{"formula": "monoclinic PdPtSi", "sg": "Pm", "case": "substitutional As impurity at the Si site (As_{Si}) (site 3 of 3), on 1 of 12 sublattice sites", "xc": "DFT (PBEsol)", "density of states within about 0.4 eV of the Fermi level [states/eV per atom]": 0.179}
{"formula": "tetragonal InSc₂S₄", "sg": "I4₁/amd", "case": "neutral missing S atom (V_{S}), 28-atom supercell, elemental reference states", "xc": "DFT (r2SCAN)", "formation energy [eV]": 2.83}
{"formula": "orthorhombic ordered BiAl₀.₅Ga₀.₅O₃", "sg": "Pcc2", "xc": "DFT (r2SCAN)", "volume [Å³/atom]": 13.7}
{"formula": "Tl2SeBr6", "sg": "I4/m", "xc": "DFT (r2SCAN)", "computed smallest direct gap [eV]": 2.235}